Q: What does DFT-PBE give for the CsTa₃Se₆(112̄0) surface (space group P31m)?
A: The surface energy γ is 0.17 J/m².

Task: estimate the r²SCAN+rVV10 result for the CdSc₂S₄ thiospinel(111) surface.
Answer: surface energy γ 0.96 J/m²

Task: estimate the DFT-r2SCAN result for the hexagonal Y₂O₂S(011̄1) surface (space group P3̄m1).
Answer: surface energy γ 0.81 J/m²

Q: What does DFT-r2SCAN give for the Ca₆AlSbO₂(102) surface (space group P4/mmm)?
A: The surface energy γ is 0.87 J/m².

Q: What does DFT-r2SCAN give for the NaHgPO₄(010) surface (space group Cmcm)?
A: The surface energy γ is 0.35 J/m².

Q: What does r²SCAN+rVV10 give for the BaPt(211) surface (space group Pm3̄m)?
A: The surface energy γ is 0.76 J/m².

Task: estimate the r²SCAN+rVV10 result for the TiGeSe(001) surface (space group P4/nmm).
Answer: surface energy γ 0.49 J/m²

Q: What does DFT-r2SCAN give for the KPt₂B₂H(001) surface (space group P4/mmm) (alternative termination)?
A: The surface energy γ is 0.72 J/m².